DFT results

- indium zinc oxide (amorphous, 2 In per 1 Zn), Zn atom (bonded to 5 O; to 4 O without the defect; 2.40 Å from the defect) at interstitial H (charge -1; as a hydroxyl; nearest metals Zn at 2.4 Å, In at 2.5 Å, Zn at 2.8 Å, Zn at 2.8 Å and Zn at 2.9 Å): HSE06 on r2SCAN geometries (remark: such values missed their lab check; a learned potential made the glass; it may ionize in a larger cell; metals trap two of the electrons, and in HSE06 such forms are almost never as stable as charge +1; includes a lasting rearrangement of the glass) quadrupole coupling C_Q of ⁶⁷Zn 27.4 MHz
- polar orthorhombic ZrO2 with Ti substituting for 12.5% of the cations, (001) film with εxx = εyy = 0% in the film plane, one Zr28Ti4O64 SQS supercell, all polar units switched together via the tetragonal phase: LDA (remark: the same calculation in r2SCAN+rVV10 missed its lab check; real films switch at far lower fields) intrinsic coercive field from the path's steepest slope (forward) 8.6 MV/cm, intrinsic coercive field from the path's steepest slope (backward) 11.5 MV/cm
- gallium zinc oxide (amorphous, 1 Ga per 2 Zn), Ga atom (bonded to 4 O at 1.81 to 1.97 Å), quenched, defect-free, sample ID 3: r2SCAN with semicore states (remark: such values missed their lab check; a learned potential made the glass) quadrupole coupling C_Q of ⁷¹Ga 27.9 MHz
- hydroxylated wurtzite ZnO(10-10), with 3.0 terminal OH, 3.0 bridging OH and 3.0 H2O per nm², reaction O-H* + SiH3(NiPr2) → O-SiH3* + HNiPr2 (first ligand exchange), 1.34 nm² cell: HSE06-D3(BJ)//r2SCAN+rVV10 (remark: r2SCAN+rVV10 missed its lab check on barriers; a higher saddle may lie on the way; a lower path may exist; the path ends above the lowest product, and the step's own rise may be far lower; the saddle covers only a later part of the step; the saddle may be that of another motion) overall barrier (largest rise from any state to a later one, desorption included) 0.85 eV
- isolated slab with 6 metal-atom layers built from bulk ferroelectric Pca21 HfO2 in the (010) orientation, polar axis c, 2×1 cell, bare, doped with 2 N for O and 1 O vacancy per 53 Å² cell, dopants in the second cation layer at the face with the higher vacuum level before doping: LDA on r2SCAN+rVV10 geometries (remark: not checked against measurements) solution energy (taking up NH3 and giving off H2O) 2.682 eV per N, change on doping in the vacuum-level step (face with the higher vacuum level before doping minus face with the lower vacuum level before doping) -0.30 eV
- W2C (ditungsten carbide) (P-31m, trigonal), tin impurity atoms dissolved, element-rich limits at μi = μi(pure element) or where a vacancy formation energy reaches zero, other compounds neglected: PBEsol on r2SCAN geometries (remark: not checked against measurements; a lower, disordered structure isn't counted; this route is in doubt) equilibrium activation energy of diffusion as an interstitial, from its most stable site (W-rich) 5.62 eV, equilibrium activation energy of diffusion as an interstitial, from its most stable site (C-rich) 5.72 eV
- InP (indium phosphide), nitrogen–vacancy defect pair (N_P–V_P), lowest-energy configuration for each charge state: DD-r2SCAN lowest principal value of the elastic dipole (positive if it expands the crystal) (charge +1, Fermi level at the valence band top) -20.0 eV, middle principal value of the elastic dipole (positive if it expands the crystal) (charge +1, Fermi level at the valence band top) -13.7 eV, highest principal value of the elastic dipole (positive if it expands the crystal) (charge +1, Fermi level at the valence band top) -9.3 eV
- displacement of one H2O from aqueous [Mn(H2O)6]³⁺ by HPO4²⁻ to form [Mn(H2PO4)(OH)(H2O)4]⁺, ligand, in any protonation state: phosphate: LC-ωPBE-D3(BJ)/SMD//B3LYP-D4 with no outer waters (remark: the same calculation in ωB97M-V/SMD missed its lab check; the method's mean absolute error on like measurements is 10.4 log units) log10 of the binding constant at 25 °C 34.3
- In2O3 in the amorphous phase, In atom (bonded to 5 O; 2.60 Å from the defect) at two interstitial H from a split H2 (charge 0; as one H on metal and a hydroxyl; the metals nearest to either H are In at 1.9 Å, In at 2.1 Å, In at 2.6 Å, In at 2.6 Å and In at 3.1 Å): r²SCAN (remark: not checked against measurements; a learned potential made the glass; includes a lasting rearrangement of the glass; with the core hole its sign may differ) initial-state In 1s binding-energy shift (relative to its element's mean in the defect-free film) 0.22 eV, initial-state In 1s binding-energy shift (relative to the same atom without the defect) 0.09 eV
- CdSe (cadmium selenide) (F-43m, cubic), sheared along [1-10] on (111), cell otherwise free to relax: r²SCAN strain energy (at 38.5% shear strain) 106.1 meV/atom
- Ti5Si3 (pentatitanium trisilicide) (P63/mcm, hexagonal), Mn5Si3 structure, under uniaxial tensile stress along [10-10]: r²SCAN (remark: past the first instability in r2SCAN) volume change (at 20% tensile strain) 11.1 %, volume change (at 22.5% tensile strain) 12.3 %, volume change (at 25% tensile strain) 13.2 %, volume change (at 27.5% tensile strain) 14.0 %, volume change (at 30% tensile strain) 14.6 %
- amorphous Ta2O5 bearing 4.7 OH groups per square nanometer, surface O atom (bonded to Ta, and to Ti of the adsorbate; 1.0 Å below the adsorbate-free surface's top heavy atom) beside the adsorbed product of the step O-H* + O-Ti(NMe2)3* → (O)2Ti(NMe2)2* + HNMe2 (earlier: Ti(NMe2)4 binds at O-H and loses NMe2 as HNMe2), θ = 0.79 nm⁻²: HSE06 ΔSCF on r2SCAN+rVV10 geometries (remark: its lab check passed, but had no case like this; one small patch, and a learned potential made the glass; the surface is metastable, as it has a lower form; the product may have lower forms) core-level O 1s binding energy (from the vacuum level of the adsorbate-free surface, calibrated to one measured line) 534.46 eV, core-level O 1s binding-energy shift (relative to the substrate's own line) -0.85 eV
- the gas-phase protolysis Sc(N(CH3)2)3 + HBr → Sc(N(CH3)2)2Br + HN(CH3)2: ωB97X-D3(BJ) Sc-Br distance (new bond in the first product) 2.51 Å, Sc-Br Mayer bond order (new bond in the first product) 0.93, Hirshfeld charge on the Sc in the first product 0.65 e, H-N distance (new bond in the second product) 1.01 Å, H-N Mayer bond order (new bond in the second product) 0.98
- the aqueous cleavage of the Sc-O bond of ScF2(H2O)-OSc(OH)2(H2O) (a cluster model of Sc2O3) by F⁻, 3 further explicit waters, etchant at 1 mol/L, a path on which the metal first binds the new group: r2SCAN-D4/SMD//B3LYP-D4 (remark: this method missed its lab check; the change with temperature is unreliable; the metal has fewer neighbors than in many solids, so may react far more easily than its film; the metal may hold too few waters; ωB97M-V's barriers on metals are below measured ones; forms with a further bridge, which can be much lower, were left out) log10 of the Eyring rate per bond in s⁻¹ (80 °C, 1 mol/L of etchant) 6.2
- adsorbate-free GaN(10-10), ordered monolayer of the thiol C12H23F3S (R-SH → RS* + H*, R = 12,12,12-trifluorododecyl, H* on a surface anion), surface density 4.06 molecules per nm², 2 in each cell: rev-vdW-DF2 (remark: this kind of calculation missed its lab check) monolayer thickness (from the uncoated surface's top atom to the molecules', not counting H) 13.8 Å
- bare zinc-blende ZnS(110), N atom (bonded to 2 H and C, and to Zn of the surface; donating an H bond to S) of intact adsorbed aniline, coverage 0.82 per nm²: r2SCAN+rVV10 shortest bond length N-H 1.01 Å, longest bond length N-H 1.02 Å, bond length N-C 1.43 Å, bond length N-Zn (to the surface) 2.17 Å, hydrogen-bond length from H to its acceptor (donated to S) 2.51 Å, height above the adsorbate-free surface's top heavy atom 1.4 Å